Calculated properties

compound	system	theory	remark	overall activation energy, largest rise from any state to a later one, with desorption included [eV]
OH-terminated α-Al$_{2}$O$_{3}$(0001) with a bridging-OH coverage of 15.3 per nm²	reaction O-H* + Cu(hfac)2 → O-Cu(hfac)* + Hhfac (first ligand exchange), 1.37 nm² surface cell	r2SCAN+rVV10	this method missed its lab check on barriers	2.31